DFT results

Q: What does PET-OMat-S (machine-learned potential) give for TaRb3SeTe3 (Cm, #8) (Cm order with 47% unlike pairs) (remark: doubtful: the cells may differ in a second way, such as a distortion that only some of them made, so their differences needn't come from the stated change)?
A: The E − E(R3m ordering) is 1.074 meV atom⁻¹.

Q: What does r2SCAN meta-GGA give for ordered InAs0.5Sb0.5 (Ima2, #46)?
A: The E − E(R3m ordering) is -2.070 meV atom⁻¹.

Task: estimate the HSE06 hybrid DFT result for Bi3SbTe6 (R-3m, #166) (R-3m order with 17% unlike pairs) (remark: doubtful: it includes the strain energy of another functional's geometry).
Answer: E − E(R3m ordering) -0.177 meV atom⁻¹

Q: What does r2SCAN meta-GGA give for ordered Hg0.5Cd0.5S0.5Te0.25Se0.25 (Cm, #8) (Cm order)?
A: The E − E(R3m ordering) is -14.44 meV atom⁻¹.

Task: estimate the PET-OMAD-S (machine-learned potential) result for ordered W0.5Mo0.5O3 (P3m1, #156) (P3m1 order with 33% unlike pairs).
Answer: E − E(R3m ordering) -0.261 meV atom⁻¹

Q: What does GFN1-xTB (tight binding) give for Bi3InSe6 (R-3m) (R-3m order with 17% unlike pairs)?
A: The E − E(R3m ordering) is 0.927 meV atom⁻¹.

Q: What does HSE06 hybrid DFT give for SrRaSTe (Cm, #8)?
A: The E − E(R3m ordering) is 17.97 meV atom⁻¹.

Q: What does r2SCAN0 give for Mg2CdZnS4 (Cm) (Cm order) (remark: doubtful: it includes the strain energy of another functional's geometry)?
A: The E − E(R3m ordering) is -10.45 meV atom⁻¹.